1. In4La5Sc4 [I4/m]: r2SCAN net spin moment 0.53 μB per atom
2. MnFe2Co3 [P4/mmm]: r2SCAN d ln M/d ln V 0.27, bulk modulus under hydrostatic loading 205 GPa
3. BaOs2Si2 [Fddd]: r2SCAN theoretical E_gap with SO coupling 0.00 eV
4. Ge2Se3TeY6 [C2/m]: r2SCAN+rVV10 heat of formation -1.73 eV atom⁻¹
5. O6Pb2SbTm [C2/c]: r2SCAN bulk modulus B 128 GPa
6. Zn2InGa8 [Cm]: r2SCAN intraband plasma frequency 5.58 eV, root-mean-square Fermi velocity 8.66 ×10⁵ m/s, figure of merit ρ_0λ 14.8 ×10⁻¹⁶ Ω m², lowest plasma frequency ω_p 4.98 eV, maximum plasma frequency 6.12 eV, figure of merit ρλ along the optimal transport axis 13.0 ×10⁻¹⁶ Ω m²
7. Ba2NpRbS5 [Immm]: r2SCAN+rVV10 shifted to the HSE06 gap refractive index n_a at 589 nm 2.36, refractive index n_b at 589 nm 2.87, refractive index n in the crystallographic c direction at λ = 589 nm 2.57
8. Al2Pt8Zr [Immm]: r2SCAN optical dielectric constant (real part, 633 nm) -0.25, ε″(633 nm) 26
9. CoSbTe [P213]: r2SCAN energy separation ΔE to the next valence band 0.22 eV
10. Mn2NZn [Cmcm]: r2SCAN elastic tensor component C11 214 GPa, elastic tensor component C12 52.1 GPa, elastic tensor component C13 37.7 GPa, elastic tensor component C22 226 GPa, elastic tensor component C23 40.1 GPa, elastic tensor component C33 215 GPa
11. Bi2Th [P4/nmm]: r2SCAN+rVV10 elastic tensor component C11 118 GPa, elastic tensor component C12 68.8 GPa, elastic tensor component C13 43.7 GPa, elastic tensor component C33 106 GPa, elastic tensor component C44 22.5 GPa, elastic tensor component C66 67.9 GPa
12. FeC4O4·2H2O [R-3]: r2SCAN+U+rVV10 shifted to the HSE06 gap E_onset (direct absorption, α = 1/μm) 2.98 eV, theoretical onset–gap separation (E_onset − E_gap) 0.03 eV, E_onset (direct absorption, α = 10/μm) 3.17 eV, absorption coefficient at 589 nm from direct transitions 0.00 per μm, ideal solar cell efficiency η (thickness L = 0.5 μm, direct absorption) 4.4 %
13. Cd4MnSe5 [I-4]: r2SCAN+rVV10 d_NN(Mn–Se) 2.53 Å, d_NN(Cd–Se) 2.64 Å
14. Ge2LaMn2 [I4/mmm]: r2SCAN lanthanum electric field gradient (V_zz) 0.56 ×10²¹ V/m², EFG asymmetry parameter η at the La site 0.00, magnitude of the La quadrupole coupling constant 2.80 MHz, max. NQR freq. (La) 0.600 MHz, manganese electric field gradient (V_zz) -0.26 ×10²¹ V/m², EFG asymmetry parameter η at the Mn site 0.45
15. ZnAl3 [R-3m]: r2SCAN G-modulus 38.8 GPa, modulus of elasticity in tension 102 GPa, ν 0.31, ρ_calc 3.89 g/cm^3, bulk modulus under hydrostatic loading 91.8 GPa, A_U 0.07
16. Cu2AgAu6 [C2/m]: r2SCAN heat of formation -0.02 eV atom⁻¹
17. CoNbRbS3 [P2_1/m]: r2SCAN magnitude of the Co quadrupole coupling constant 38.0 MHz, max. NQR freq. (Co) 7.73 MHz, niobium electric field gradient (V_zz) -6.44 ×10²¹ V/m², EFG asymmetry parameter η at the Nb site 0.34, magnitude of the Nb quadrupole coupling constant 49.8 MHz, max. NQR freq. (Nb) 8.22 MHz
18. RbGd(NH2)4 [C2/c]: r2SCAN hull distance 0.0 meV/atom, cohesive energy per atom 3.64 eV atom⁻¹, ρ_calc 3.06 g/cm^3
19. Mg4Pt15V [P4/mmm]: r2SCAN density of states at the Fermi energy 0.84 per eV per atom
20. Ac2O6Ru [P2_1/c]: r2SCAN ruthenium site moment 1.02 Bohr magnetons
21. CaMg2Ni [Cmcm]: r2SCAN d_NN(Mg–Ni) 2.69 Å, d_NN(Ca–Ni) 3.03 Å
22. Cu2PtSr [R3m]: r2SCAN Sr 4d partial density of states at the Fermi level per eV per Sr atom 0.36, Pt 5d partial density of states at the Fermi level per eV per Pt atom 0.26, Cu 3d partial density of states at the Fermi level per eV per Cu atom 0.12
23. C20H36Sn2 [P-1]: r2SCAN+rVV10 elastic tensor component C45 -0.3 GPa, elastic tensor component C46 -1.4 GPa, elastic tensor component C56 -0.9 GPa
24. As4Ir3La2Pt [P-4m2]: r2SCAN ρ_calc 11.8 g/cm^3